First-principles data

A (010) slab of orthorhombic CuV₅ in Cmmm (18.0-Å-thick slab) was studied in HSE06, where its calculated band gap equals 0.00 eV.

trigonal V₂W₇ in P3̄m1 was studied in HSEsol, where its calculated band gap equals 0.00 eV.